First-principles data

PBEsol ΔSCF on HSE06 geometries predicts that a Hf atom (bonded to 5 O at 1.98 to 2.15 Å; 2.0 Å from the defect's centre; 0.2 Å into the amorphous SiO2 from the SiO2/HfO2 interface nearest the channel's upper face) at an O vacancy (charge 0; 1.5 Å into the amorphous HfO2 from the SiO2/HfO2 interface nearest the channel's upper face) in a stack of (110) silicon with HfO₂ over an interlayer of SiO₂ (remark: atoms' shifts narrowly missed their lab check; one small model of the interface; a final state kept from drawing electrons into an empty level; the frozen core made Hf's shifts 21% too large in test molecules; includes this model's interface dipole) has a core-level Hf 4f binding-energy shift (relative to the mean line inside the amorphous HfO2 without the defect) of 0.06 eV, an initial-state part of the Hf 4f shift (relative to the mean line inside the amorphous HfO2 without the defect) of 0.31 eV and a final-state (screening) part of the Hf 4f shift (relative to the mean line inside the amorphous HfO2 without the defect) of -0.25 eV.
PBEsol ΔSCF on HSE06+D3(BJ) geometries gives a Hf atom (bonded to 6 O at 1.97 to 2.48 Å; 4.8 Å from the defect's centre; 3.5 Å into the amorphous HfO2 from the interface) at an O vacancy with added H (charge +3; 0.9 Å into the amorphous HfO2 from the interface) in a stack of amorphous HfO2 on monolayer WSe2 (remark: atoms' shifts narrowly missed their lab check; one small model of the interface; includes a wider rearrangement of the stack; an unsure alignment; atoms move off their sites; the passivant doesn't stay bonded at the defect; a final state kept from drawing electrons into an empty level; the frozen core made Hf's shifts 21% too large in test molecules) a core-level Hf 4f binding-energy shift (relative to the mean line inside the amorphous HfO2 without the defect) of 0.45 eV, an initial-state part of the Hf 4f shift (relative to the mean line inside the amorphous HfO2 without the defect) of 0.46 eV and a final-state (screening) part of the Hf 4f shift (relative to the mean line inside the amorphous HfO2 without the defect) of -0.01 eV.
PBEsol ΔSCF on HSE06 geometries predicts that a Hf atom (bonded to 6 O at 1.96 to 2.62 Å; 4.6 Å from the defect's centre; 1.7 Å into the amorphous Hf0.5Zr0.5O2 from the interface) at interstitial H (charge +1; 1.7 Å into the amorphous SiO2 from the interface) in a stack of non-crystalline Hf₀.₅Zr₀.₅O₂ layer over a non-crystalline SiO₂ underlayer (remark: atoms' shifts narrowly missed their lab check; one small model of the interface; the frozen core made Hf's shifts 21% too large in test molecules) has a core-level Hf 4f binding-energy shift (relative to the same atom without the defect) of 0.28 eV, an initial-state part of the Hf 4f shift (relative to the same atom without the defect) of 0.30 eV and a final-state (screening) part of the Hf 4f shift (relative to the same atom without the defect) of -0.02 eV.
LAK ΔSCF on r2SCAN geometries gives a Hf atom (bonded to 1 N at 2.03 Å and 5 O at 2.11 to 2.21 Å; bonded to the added N; 3.2 Å into the monoclinic HfO2(010) from the electrode's outer plane) at N on O's site (4.5 Å into the monoclinic HfO2(010) from the electrode's outer plane) in a stack of monoclinic HfO2(010) between Mo(110) electrodes with 5.6 more O per nm² (remark: atoms' shifts narrowly missed their lab check; one small model of the interface; without the defect, a final state screened by an electron from the metal, up to 1 eV under the poorly screened one; the frozen core made Hf's shifts 21% too large in test molecules) a core-level Hf 4f binding-energy shift (relative to the same atom without the defect) of -0.50 eV.
PBEsol ΔSCF on HSE06 geometries predicts that a Hf atom (bonded to 7 O at 2.01 to 2.37 Å; 4.6 Å from the defect's centre; 0.3 Å into the amorphous HfO2 from the interface) at interstitial H (charge +1; 1.3 Å into the amorphous HfO2 from the interface) in a stack of non-crystalline HfO₂ layer over a non-crystalline SiO₂ underlayer (remark: atoms' shifts narrowly missed their lab check; one small model of the interface; includes a wider rearrangement of the stack; the frozen core made Hf's shifts 21% too large in test molecules) has a core-level Hf 4f binding-energy shift (relative to the same atom without the defect) of 0.26 eV, an initial-state part of the Hf 4f shift (relative to the same atom without the defect) of 0.28 eV and a final-state (screening) part of the Hf 4f shift (relative to the same atom without the defect) of -0.02 eV.
r2SCAN ΔSCF gives Ga on Al's site next to Hf on Al's site in α-Al2O3 (R-3c) (charge -1, atom: Hf with 6 O at 2.03 to 2.17 Å and 1 Ga at 2.52 Å, part of the defect) (remark: such values missed their lab check, which had only other elements; the frozen core may make Hf's shifts 10 to 20% too large) a core-level Hf 4f binding-energy shift (relative to Hf on Al's site at charge +1) of -2.95 eV, an initial-state part of the Hf 4f shift (relative to Hf on Al's site at charge +1) of -2.47 eV and a final-state (screening) part of the Hf 4f shift (relative to Hf on Al's site at charge +1) of -0.48 eV.
PBEsol ΔSCF on r2SCAN geometries gives a defect pair of P substituting for Si and Hf substituting for Si in beta-silicon nitride (P6₃/m) (charge -3, atom: Hf with 6 N at 1.94 to 2.85 Å, part of the defect) (remark: such values missed their lab check, which had only other elements; the frozen core may make Hf's shifts 10 to 20% too large) a core-level Hf 4f binding-energy shift (relative to Hf on Si's site at charge 0) of -1.77 eV.
HSE06 ΔSCF on HSE06+D3(BJ) geometries predicts that a Hf atom (bonded to 7 O at 2.06 to 2.27 Å; 3.0 Å from the defect's centre; 2.9 Å into the amorphous HfO2 from the interface) at interstitial H (charge +1; 5.4 Å into the amorphous HfO2 from the interface) in a stack of amorphous HfO₂ film on a monolayer of MoS₂ (remark: atoms' shifts narrowly missed their lab check; one small model of the interface; the frozen core made Hf's shifts 21% too large in test molecules) has a core-level Hf 4f binding-energy shift (relative to the mean line inside the amorphous HfO2 without the defect) of 0.13 eV.
PBEsol ΔSCF on r2SCAN geometries gives a Hf atom (bonded to 6 O at 1.94 to 2.23 Å; 2.9 Å from the defect's centre; 3.0 Å into the monoclinic HfO2(010) from the electrode's outer plane) at H on O's site (2.0 Å into the monoclinic HfO2(010) from the electrode's outer plane) in a stack of TiN(001)/m-HfO₂(010)/TiN(001) stack with 7.5 extra O atoms per nm² (remark: atoms' shifts narrowly missed their lab check; one small model of the interface; includes a wider rearrangement of the stack; atoms move off their sites; the frozen core made Hf's shifts 21% too large in test molecules) a core-level Hf 4f binding-energy shift (relative to the same atom without the defect) of 0.02 eV, an initial-state part of the Hf 4f shift (relative to the same atom without the defect) of 0.05 eV and a final-state (screening) part of the Hf 4f shift (relative to the same atom without the defect) of -0.03 eV.
PBEsol ΔSCF on HSE06+D3(BJ) geometries gives a Hf atom (bonded to 7 O at 2.01 to 2.39 Å; 2.9 Å from the defect's centre; 2.5 Å into the amorphous HfO2 from the interface) at interstitial H (charge +1; 0.5 Å into the amorphous HfO2 from the interface) in a stack of amorphous HfO2 on monolayer WS2 (remark: atoms' shifts narrowly missed their lab check; one small model of the interface; the frozen core made Hf's shifts 21% too large in test molecules) a core-level Hf 4f binding-energy shift (relative to the mean line inside the amorphous HfO2 without the defect) of 0.40 eV, an initial-state part of the Hf 4f shift (relative to the mean line inside the amorphous HfO2 without the defect) of 0.37 eV and a final-state (screening) part of the Hf 4f shift (relative to the mean line inside the amorphous HfO2 without the defect) of 0.03 eV.
HSE06 ΔSCF on r2SCAN geometries gives a defect pair of La substituting for Hf and F substituting for O in monoclinic hafnium dioxide (P2₁/c) (charge 0, on the O site with 3 Hf at 2.04 to 2.14 Å, atom: Hf with 6 O at 2.05 to 2.16 Å and 1 F at 2.17 Å, 2.2 Å from the defect) (remark: such values missed their lab check, which had only other elements; the frozen core may make Hf's shifts 10 to 20% too large) a core-level Hf 4f binding-energy shift (relative to the perfect crystal) of 0.34 eV.